DFT results

HISS predicts that the (100) surface of LaBi2Sb2 in Cmcm (9.0 Å film) has a WF of 3.9 eV.